Simulation summary

We ran r²SCAN+rVV10 on formerly bare NbN(100) after exchanging 1.3 N per nm² for F at 3 F per N (0.78 nm² supercell) and found that its ⟨q_Bader⟩ before modification, surface Nb sites taking up 1 added F is 1.81 e, its mean Bader charge of surface Nb bonded to 1 added F, after modification is 2.16 e, its avg. Nb-N back bond length, surface before modification, intact bonds, surface Nb with 1 added F is 2.190 Å and its avg. Nb-N back bond length, modified surface, intact bonds, surface Nb with 1 added F is 2.236 Å.

When the (101̄0) surface of GaN, capped with one OH per top-layer Ga and one H per top-layer N, in which 6.1 OH per nm² have been replaced by Br (0.99 nm² supercell) is calculated with r²SCAN+rVV10, the ⟨q_Bader⟩ before modification, surface Ga sites taking up 1 added Br is 1.75 e, the mean Bader charge of surface Ga bonded to 1 added Br, after modification is 1.61 e, the avg. Ga-N back bond length, surface before modification, intact bonds, surface Ga with 1 added Br is 1.946 Å and the avg. Ga-N back bond length, modified surface, intact bonds, surface Ga with 1 added Br is 1.948 Å.

When the surface of amorphous Al₂O₃, initially clean, on which O atoms at an areal density of 5.4 nm⁻² have each been replaced with 2 Cl (1.11 nm² supercell) is calculated with r²SCAN+rVV10 (remark: a rebuilt layer, which a real surface needn't reach; one patch of a glass that a learned potential made), the mean net Bader charge before modification, lifted surface Al atoms bonded to 3 added Cl atoms is 2.58 e, the mean Bader charge of lifted surface Al bonded to 3 Cl from the added atoms, after modification is 2.53 e, the average length of the intact Al–O back bonds before surface modification (lifted surface Al bonded to 3 added Cl) is 1.740 Å and the average length of the intact Al–O back bonds after surface modification (lifted surface Al bonded to 3 added Cl) is 1.822 Å.

When initially bare 4H-SiC(11-20), after adsorbing 7.5 F per nm² (1.07 nm² cell) is calculated with r²SCAN+rVV10, the ⟨q_Bader⟩ before modification, surface Si sites taking up 1 added F is 2.75 e, the mean Bader charge of surface Si bonded to 1 added F, after modification is 3.07 e, the avg. Si-C back bond length, surface before modification, intact bonds, surface Si with 1 added F is 1.792 Å and the avg. Si-C back bond length, modified surface, intact bonds, surface Si with 1 added F is 1.848 Å.

When a rearranged form of bare monoclinic ZrO2(001), after replacing 0.9 O per nm² by S (1.07 nm² cell) is calculated with r²SCAN+rVV10, the ⟨q_Bader⟩ before modification, surface Zr sites taking up 1 added S is 2.62 e, the mean Bader charge of surface Zr bonded to 1 added S, after modification is 2.57 e, the avg. Zr-O back bond length, surface before modification, intact bonds, surface Zr with 1 added S is 2.104 Å and the avg. Zr-O back bond length, modified surface, intact bonds, surface Zr with 1 added S is 2.097 Å.

We ran r²SCAN+rVV10 on α-quartz SiO2(0001) with 9.7 F per nm², after replacing 0.7 O per nm² by 2 F each (1.44 nm² cell) and found that its ⟨q_Bader⟩ before modification, surface Si sites taking up 1 added F is 3.37 e, its mean Bader charge of surface Si bonded to 1 added F, after modification is 3.38 e, its avg. Si-O back bond length, surface before modification, intact bonds, surface Si with 1 added F is 1.610 Å and its avg. Si-O back bond length, modified surface, intact bonds, surface Si with 1 added F is 1.603 Å.

When formerly bare MgO(100) after exchanging 5.7 O per nm² for Br at 2 Br per O (1.41 nm² supercell) is calculated with r²SCAN+rVV10 (remark: a rebuilt layer, which a real surface needn't reach), the mean net Bader charge before modification, lifted surface Mg atoms bonded to 5 added Br atoms is 1.74 e, the mean Bader charge of lifted surface Mg bonded to 5 Br from the added atoms, after modification is 1.72 e, the average length of the intact Mg–O back bonds before surface modification (lifted surface Mg bonded to 5 added Br) is 2.098 Å and the average length of the intact Mg–O back bonds after surface modification (lifted surface Mg bonded to 5 added Br) is 2.058 Å.

We ran r²SCAN+rVV10 on In₀.₅Ga₀.₅As(110) + 16.5 Cl/nm² (adsorbed on the bare surface) (1.46 nm² supercell) (remark: a rebuilt layer, which a real surface needn't reach; the alloy is an ordered stand-in) and found that its mean net Bader charge before modification, lifted surface As atoms bonded to 2 added Cl atoms is -0.65 e and its mean Bader charge of lifted surface As bonded to 2 Cl from the added atoms, after modification is 0.96 e.

When I/Au(100) with 11.9 I atoms nm⁻² adsorbed on the originally clean surface (1.34 nm² supercell) is calculated with r²SCAN+rVV10 (remark: a lower structure may exist; a rebuilt layer, which a real surface needn't reach), the ⟨q_Bader⟩ before modification, surface Au sites taking up 2 added I is -0.05 e, the mean Bader charge of surface Au bonded to 2 added I, after modification is 0.04 e, the initial mean bond distance to back-bonded Au neighbours, intact bonds, for surface Au that takes up 2 added I is 2.890 Å and the mean bond distance from surface Au carrying 2 added I to its back-bonded Au neighbors, intact bonds, after modification is 2.892 Å.

When initially bare Nb(110), after adsorbing 9.8 O per nm² (0.92 nm² cell) is calculated with r²SCAN+rVV10, the ⟨q_Bader⟩ before modification, surface Nb sites taking up 2 added O is -0.10 e, the mean Bader charge of surface Nb bonded to 2 added O, after modification is 0.72 e, the initial mean bond distance to back-bonded Nb neighbours, intact bonds, for surface Nb that takes up 2 added O is 2.827 Å and the mean bond distance from surface Nb carrying 2 added O to its back-bonded Nb neighbors, intact bonds, after modification is 2.860 Å.

When initially bare Ru(0001), after adsorbing 4.0 I per nm² (0.76 nm² cell) is calculated with r²SCAN+rVV10, the ⟨q_Bader⟩ before modification, surface Ru sites taking up 1 added I is -0.06 e, the mean Bader charge of surface Ru bonded to 1 added I, after modification is 0.02 e, the initial mean bond distance to back-bonded Ru neighbours, intact bonds, for surface Ru that takes up 1 added I is 2.656 Å and the mean bond distance from surface Ru carrying 1 added I to its back-bonded Ru neighbors, intact bonds, after modification is 2.661 Å.

We ran r²SCAN+rVV10 on initially bare Ta(110), after adsorbing 3.3 O per nm² (0.92 nm² cell) and found that its ⟨q_Bader⟩ before modification, surface Ta sites taking up 1 added O is -0.12 e, its mean Bader charge of surface Ta bonded to 1 added O, after modification is 0.28 e, its initial mean bond distance to back-bonded Ta neighbours, intact bonds, for surface Ta that takes up 1 added O is 2.825 Å and its mean bond distance from surface Ta carrying 1 added O to its back-bonded Ta neighbors, intact bonds, after modification is 2.850 Å.

We ran r²SCAN+rVV10 on S/Rh(111) with 16.1 S atoms nm⁻² adsorbed on the originally clean surface (0.75 nm² supercell) (remark: a rebuilt layer, which a real surface needn't reach; r2SCAN+rVV10's magnetism here may be an artefact) and found that its mean net Bader charge before modification, lifted surface Rh atoms bonded to 3 added S atoms is -0.05 e, its mean Bader charge of lifted surface Rh bonded to 3 S from the added atoms, after modification is 0.30 e, its initial (pre-modification) average length of the surviving Rh–Rh back bonds of a lifted surface Rh that gains 3 S from the added atoms is 2.678 Å and its post-modification mean bond distance of intact back bonds to Rh for lifted surface Rh coordinated by 3 added S is 2.879 Å.

When Ge(111) with a full H monolayer, one per outermost Ge, plus 7.2 adsorbed O per nm² (1.25 nm² supercell) is calculated with r²SCAN+rVV10, the ⟨q_Bader⟩ before modification, surface Ge sites taking up 1 added O is 0.31 e, the mean Bader charge of surface Ge bonded to 1 added O, after modification is 0.67 e, the initial mean bond distance to back-bonded Ge neighbours, intact bonds, for surface Ge that takes up 1 added O is 2.438 Å and the mean bond distance from surface Ge carrying 1 added O to its back-bonded Ge neighbors, intact bonds, after modification is 2.433 Å.

We ran r²SCAN+rVV10 on a rutile-type SnO₂(110) slab with 3.1 HBr per nm² adsorbed on its originally bare surface (1.29 nm² supercell) (remark: sensitive to the slab's thickness) and found that its ⟨q_Bader⟩ before modification, surface O sites taking up 1 added H is -1.22 e, its mean Bader charge of surface O bonded to 1 added H, after modification is -1.26 e, its avg. O-Sn back bond length, surface before modification, intact bonds, surface O with 1 added H is 1.978 Å and its avg. O-Sn back bond length, modified surface, intact bonds, surface O with 1 added H is 2.105 Å.

We ran r²SCAN+rVV10 on fluorinated anatase TiO2(001), with 4.7 terminal F per nm², after adsorbing 4.7 HF per nm² (1.28 nm² cell) (remark: a rebuilt layer, which a real surface needn't reach) and found that its ⟨q_Bader⟩ before modification, surface Ti sites taking up 2 added F is 2.34 e, its mean Bader charge of surface Ti bonded to 2 added F, after modification is 2.43 e, its avg. Ti-O back bond length, surface before modification, intact bonds, surface Ti with 2 added F is 1.928 Å and its avg. Ti-O back bond length, modified surface, intact bonds, surface Ti with 2 added F is 1.923 Å.

We ran r²SCAN+rVV10 on I/W(110) with 4.7 I atoms nm⁻² adsorbed on the originally clean surface (0.85 nm² supercell) and found that its ⟨q_Bader⟩ before modification, surface W sites taking up 1 added I is -0.07 e, its mean Bader charge of surface W bonded to 1 added I, after modification is 0.09 e, its initial mean bond distance to back-bonded W neighbours, intact bonds, for surface W that takes up 1 added I is 2.717 Å and its mean bond distance from surface W carrying 1 added I to its back-bonded W neighbors, intact bonds, after modification is 2.723 Å.

We ran r²SCAN+rVV10 on HF/m-WO₃(001) at a coverage of 2.8 HF per nm², starting from the clean surface (1.08 nm² supercell) and found that its ⟨q_Bader⟩ before modification, surface O sites taking up 1 added H is -0.80 e and its mean Bader charge of surface O bonded to 1 added H, after modification is -1.09 e.

We ran r²SCAN+rVV10 on the (111) surface of CoSi₂, terminated by a Si-Co-Si trilayer and initially bare, after adsorbing 12.8 O per square nanometre (1.10 nm² supercell) (remark: a rebuilt layer, which a real surface needn't reach) and found that its ⟨q_Bader⟩ before modification, surface Si sites taking up 2 added O is 0.41 e, its mean Bader charge of surface Si bonded to 2 added O, after modification is 1.96 e, its avg. Si-Co back bond length, surface before modification, intact bonds, surface Si with 2 added O is 2.265 Å and its avg. Si-Co back bond length, modified surface, intact bonds, surface Si with 2 added O is 2.196 Å.

We ran r²SCAN+rVV10 on Ir(111), with a quarter layer of O in fcc hollows (2×2), after adsorbing 15.7 F per nm² (1.02 nm² cell) (remark: a rebuilt layer, which a real surface needn't reach) and found that its ⟨q_Bader⟩ before modification, surface Ir sites taking up 1 added F is 0.16 e, its mean Bader charge of surface Ir bonded to 1 added F, after modification is 0.43 e, its mean length of the intact back bonds to Ir, O before the modification (surface Ir bonded to 1 F of the added atoms) is 2.687 Å and its mean length of the intact back bonds to Ir, O after the modification (surface Ir bonded to 1 F of the added atoms) is 2.663 Å.

When initially bare NiSi(010), in the setting Pnma, whose b is the shortest axis, after adsorbing 10.6 N per nm² (1.13 nm² cell) is calculated with r²SCAN+rVV10 (remark: a rebuilt layer, which a real surface needn't reach; the starting surface has a lower form), the ⟨q_Bader⟩ before modification, surface Si sites taking up 3 added N is 0.41 e, the mean Bader charge of surface Si bonded to 3 added N, after modification is 2.55 e, the avg. Si-Ni back bond length, surface before modification, intact bonds, surface Si with 3 added N is 2.428 Å and the avg. Si-Ni back bond length, modified surface, intact bonds, surface Si with 3 added N is 2.439 Å.

When GaAs(110) + 26.6 O/nm² (adsorbed on the bare surface) (1.35 nm² supercell) is calculated with r²SCAN+rVV10 (remark: a rebuilt layer, which a real surface needn't reach), the ⟨q_Bader⟩ before modification, surface Ga sites taking up 1 added O is 0.73 e, the mean Bader charge of surface Ga bonded to 1 added O, after modification is 1.03 e, the avg. Ga-As back bond length, surface before modification, intact bonds, surface Ga with 1 added O is 2.458 Å and the avg. Ga-As back bond length, modified surface, intact bonds, surface Ga with 1 added O is 2.471 Å.

When initially bare bixbyite Y2O3(111), after replacing 4.6 O per nm² by 2 Br each (1.94 nm² cell) is calculated with r²SCAN+rVV10 (remark: a rebuilt layer, which a real surface needn't reach), the mean net Bader charge before modification, lifted surface Y atoms bonded to 4 added Br atoms is 2.21 e and the mean Bader charge of lifted surface Y bonded to 4 Br from the added atoms, after modification is 2.06 e.

We ran r²SCAN+rVV10 on hexagonal La₂O₃(0001) with 7.5 HBr nm⁻² adsorbed on the initially clean surface (1.20 nm² supercell) (remark: a rebuilt layer, which a real surface needn't reach) and found that its mean net Bader charge before modification, lifted surface O atoms bonded to 1 added H atoms is -1.38 e, its mean Bader charge of lifted surface O bonded to 1 H from the added atoms, after modification is -1.33 e, its average length of the intact O–La back bonds before surface modification (lifted surface O bonded to 1 added H) is 2.347 Å and its average length of the intact O–La back bonds after surface modification (lifted surface O bonded to 1 added H) is 2.511 Å.